Computed values

## glassy 69.7Al2O3–13.8B2O3–16.5SiO2 (mol%)
DFT-r2SCAN results
remark: a learned potential made the glass
ε_s: 7.636

## amorphous In66Ga23Sn11 oxide
DFT-r2SCAN results
remark: a learned potential made the glass
ε_s: 15.482